According to r2SCAN, Ga2AlP2Sb (Imm2, #44) has an energy of formation of -0.40 eV per atom.

At the PBE level, a 2D sheet of PbCl2 shows an energy of formation of -1.20 eV per atom.